First-principles data

cubic ordered AlSb₀.₁₂₅As₀.₈₇₅ [No. 216], Hᵢ, alloy with ordered site occupancies by r2SCAN → nearest-neighbour H–As distance, charge state +1 1.56 Å, nearest-neighbour H–Al distance, charge state -1 1.87 Å